First-principles data

Compound	Symmetry	Theory	Calculated band gap Eg [eV]
CuNi₂PtO₅	C2/m, #12	r²SCAN+U	0.0
NiFe2V4B7N7Br6Cl8	P1	r²SCAN+rVV10	0.6